Simulation summary

Formula, Symmetry, System, Functional, Remark, Result
NiAl (nickel monoaluminide), Pm-3m, "S randomly substituted for Al, 11.8 per 100 lattice sites, or 24% of the Al sites", r2SCAN on PBEsol geometries, the lattice partly rebuilt itself on relaxing; not fully relaxed, estimated relative weight of Ni states in the Fermi-level PDOS 87 %; estimated relative weight of Al states in the Fermi-level PDOS 7 %; estimated relative weight of S states in the Fermi-level PDOS 7 %
Cu (copper), Fm-3m, "Mo randomly substituted for Cu, 5.8 per 100 lattice sites, begun with parallel moments", DFT (PBEsol), relaxed without spin, estimated relative weight of Cu states in the Fermi-level PDOS 71 %; estimated relative weight of Mo states in the Fermi-level PDOS 29 %